Calculated properties

cesium potassium niobium oxide (CsKNb2O6) in P4/mmm, tetragonal
functional: r²SCAN0
calculated E_gap: 3.54 eV

zirconium tin sulfide (ZrSn3S8) in R-3m, rhombohedral
functional: LDA (VWN)
calculated E_gap: 0.46 eV

HfReS2Te2 in Imm2, orthorhombic, +2% biaxial strain in the (001) plane, other dimensions held
functional: PBE
calculated E_gap: 0.00 eV

yttrium cadmium aluminum sulfide (Y3CdAlS7) in P6_3, hexagonal, +1.5% biaxial strain in the (0001) plane, other dimensions held
functional: PBE0@PBE
calculated E_gap: 4.05 eV

AlBN2 in P-6m2, hexagonal, on the lattice of FeBN2
functional: LDA
calculated E_gap: 2.01 eV

ZrMoCN in P3m1, trigonal, +3% uniaxial strain along [0001], other dimensions held
functional: r²SCAN+rVV10
calculated E_gap: 0.00 eV

Pt4Se3S3Te2, sheet
functional: PBE+D3(BJ)
calculated E_gap: 0.18 eV

indium gallium aluminum nitride (In4GaAlN6) in P3m1, trigonal
functional: r²SCAN
calculated E_gap: 0.70 eV